Computed values

PdPtTeO6 (P-31c) by r2SCAN and HSE06 => ω<sub>LO</sub>,max 666 1/cm
NiAs<sub>2</sub>O<sub>4</sub> (P4<sub>2</sub>/mbc, No. 135) by r2SCAN+U and HSE06 => ω<sub>LO</sub>,max 800 1/cm
barium strontium calcium sulfide BaSrCa<sub>2</sub>S<sub>4</sub> (Imma, No. 74) by r2SCAN and r2SCAN+rVV10 => ω<sub>LO</sub>,max 318 1/cm
magnesium sulfide (R3m, No. 160) by r2SCAN => ω<sub>LO</sub>,max 434 1/cm [measured: MgS (NaCl type, Fm-3m): zone-centre LO phonon 430 cm⁻¹]
zinc metatitanate (Cmc2<sub>1</sub>, No. 36) by r2SCAN => ω<sub>LO</sub>,max 812 1/cm
yttrium copper oxide Y<sub>2</sub>Cu<sub>2</sub>O<sub>5</sub> (Pna2<sub>1</sub>, No. 33) by r2SCAN and HSE06 => ω<sub>LO</sub>,max 647 1/cm
SrAl2Te4 (I422) by r2SCAN and r2SCAN+rVV10 => ω<sub>LO</sub>,max 333 1/cm
cesium chromate (Pnma, No. 62) by r2SCAN => ω<sub>LO</sub>,max 961 1/cm
C14H10O6U (C2/m) by r2SCAN and r2SCAN+rVV10 => ω<sub>LO</sub>,max 3208 1/cm
lutetium copper sulfide LuCuS<sub>2</sub> (Pnma, No. 62) by r2SCAN => ω<sub>LO</sub>,max 372 1/cm
CsMnCl<sub>3</sub>·2H<sub>2</sub>O (Pcca, No. 54) by r2SCAN+U and HSE06 => ω<sub>LO</sub>,max 3558 1/cm
lithium calcium hafnium fluoride Li<sub>2</sub>CaHfF<sub>8</sub> (I-4, No. 82) by r2SCAN => ω<sub>LO</sub>,max 602 1/cm
BiSbTe<sub>3</sub> (P2<sub>1</sub>/m, No. 11) by r2SCAN and r2SCAN+rVV10 => ω<sub>LO</sub>,max 171 1/cm
manganese iron niobium oxide Mn<sub>2</sub>FeNbO<sub>6</sub> (R3, No. 146) by r2SCAN+U and HSE06 => ω<sub>LO</sub>,max 771 1/cm
Tb<sub>2</sub>Co(SO<sub>4</sub>)<sub>2</sub>(TeO<sub>3</sub>)<sub>2</sub> (P-1, No. 2) by r2SCAN+U and HSE06 => ω<sub>LO</sub>,max 1228 1/cm
Na14Cd2O9 (P-3) by r2SCAN => ω<sub>LO</sub>,max 493 1/cm
calcium thiogallate (Fddd, No. 70) by r2SCAN => ω<sub>LO</sub>,max 408 1/cm
strontium cobalt fluoride SrCoF<sub>5</sub> (C2/c, No. 15) by r2SCAN+U and HSE06 => ω<sub>LO</sub>,max 685 1/cm
BiGaTe (Cm) by r2SCAN and r2SCAN+rVV10 => ω<sub>LO</sub>,max 235 1/cm
K4Ru(NO2)6 (R-3) by r2SCAN => ω<sub>LO</sub>,max 1389 1/cm
AlInO$_{6}$W (P$\bar{3}$1c) by r2SCAN => ω<sub>LO</sub>,max 800 1/cm
Sr<sub>6</sub>ScAl(BO<sub>3</sub>)<sub>6</sub> (R-3, No. 148) by r2SCAN => ω<sub>LO</sub>,max 1359 1/cm
strontium calcium silicide Sr<sub>5</sub>Ca<sub>3</sub>Si<sub>4</sub> (Pm, No. 6) by r2SCAN => ω<sub>LO</sub>,max 271 1/cm
Magnéli phase trivanadium pentoxide (P2/c, No. 13) by r2SCAN+U and PBEsol+U => ω<sub>LO</sub>,max 740 1/cm
Pb<sub>2</sub>As<sub>3</sub>O<sub>6</sub>Br (P2<sub>1</sub>/m, No. 11) by r2SCAN => ω<sub>LO</sub>,max 784 1/cm
zinc cobalt fluoride ZnCo<sub>2</sub>F<sub>6</sub> (P-31m, No. 162) by r2SCAN+U and HSE06 => ω<sub>LO</sub>,max 516 1/cm
Lu3BiO3 (C2/m) by r2SCAN => ω<sub>LO</sub>,max 583 1/cm
CaAl2Si2-type BaCd2As2 (P-3m1) by r2SCAN and r2SCAN+rVV10 => ω<sub>LO</sub>,max 194 1/cm
MnC4N6 (P42/mnm) by r2SCAN and HSE06 => ω<sub>LO</sub>,max 2342 1/cm
potassium neodymium tungstate (C2/m, No. 12) by r2SCAN => ω<sub>LO</sub>,max 954 1/cm
C<sub>14</sub>H<sub>10</sub>MnN<sub>6</sub>Ni (C2/m, No. 12) by r2SCAN+rVV10 and HSE06 (remark: has imaginary modes) => ω<sub>LO</sub>,max 3194 1/cm
barium zirconium vanadium oxide Ba<sub>2</sub>ZrVO<sub>6</sub> (I4/mmm, No. 139) by r2SCAN+U and HSE06 => ω<sub>LO</sub>,max 744 1/cm